Calculations on Cu2InAlSe4 (space group I-4) ((001) biaxial strain, ε_∥ = +1.5%, ε_⊥ = 0) with SevenNet-l3i5+D3(BJ) (machine-learned potential) (remark: without LO-TO splitting) yield a highest phonon wavenumber at q = 0 (without LO–TO splitting) of 333 cm^-1. Calculations on ZnPbGeO4 (space group Pmc21) with r2SCAN+rVV10 yield a calculated bandgap energy of 0.0 eV. Calculations on YNiHgGe2 (space group I-4m2) ((001) biaxial strain, ε_∥ = +2.25%, ε_⊥ = 0) with hybrid DFT (HSE06) yield a frequency of the lowest Γ-point optical mode (negative values denote imaginary frequencies) of 12.37 cm^-1. With PET-OMAD-S (machine-learned potential), we obtain for Ga4AlN4Sb (space group R3m) an average volume per atom of 14 Å^3/atom. With PBEsol+DMFT, we obtain for La3FeRu2Co6 (space group C2/m) a calculated bandgap energy of 0.0 eV. With DFT-PBEsol, we obtain for KNa2AuS2 (space group Pnnm) a B_0 of 15 GPa. Calculations on RbScIn2I6 (space group R3) with hybrid DFT (HSE06) yield a calculated lowest direct band-gap energy E_dir of 2.611 eV. Calculations on LuScN2 (space group C2/m) with SevenNet-0 (machine-learned potential) yield a formation enthalpy of -1.9 eV atom⁻¹. Calculations on Ga2SnTe (space group I-42d) with DFT-PBEsol yield a formation enthalpy of -0.1 eV atom⁻¹. With DFT-PBEsol, we obtain for Cs2ZrCl6 (space group P-3m1) (remark: doubtful) an average electron effective mass of 2.32 m_0. With GW (G₀W₀@r2SCAN), we obtain for ZrSn2S3Se3 (space group P3m1) (on the lattice of ZrPt2S3Se3) a calculated bandgap energy of 0.6 eV. With DFT-PBEsol, we obtain for Cu2InGaSe2S2 (space group Fmm2) (-2.25% strain along the [010] axis, no transverse cell relaxation) (remark: without LO-TO splitting) a highest phonon wavenumber at q = 0 (without LO–TO splitting) of 333 cm^-1.